DFT results

formula & case & method & remark & result \\
\hline
reaction Ir(MeCp)(cod)* → Ir(cyclo[C(CH2)CHCHCHCH])(cod)* + H* on Ir(211) precovered with 7.7 NH per nm² & 1.82 nm² cell, cod: 1,5-cyclooctadiene & harmonic transition-state theory on RPBE//rev-vdW-DF2 & may be too fast, as any rise to the separated fragments isn't counted; the reactant is unbound in this method, so this means little & log10 of the forward rate constant in s⁻¹ (200 °C) -1.0; log10 of the forward rate constant in s⁻¹ (300 °C) 1.4; log10 of the forward rate constant in s⁻¹ (400 °C) 3.1 \\
the reaction Mo(acac)2* → Mo(acac)* + acac* on Mo(111) & acac: acetylacetonate & harmonic transition-state theory on r2SCAN+rVV10//rev-vdW-DF2 & the same calculation in rev-vdW-DF2 missed its lab check on barriers; an earlier saddle may be higher & log10 of the forward rate constant in s⁻¹ (200 °C) 10.7; log10 of the forward rate constant in s⁻¹ (300 °C) 11.1; log10 of the forward rate constant in s⁻¹ (400 °C) 11.4; log10 of the backward rate constant in s⁻¹ (300 °C, per site at unit coverages) 9.1 \\